1. Ba2MnMoO6 (#225): PBEsol (remark: doubtful) isotropic Poisson ratio (VRH) 0.291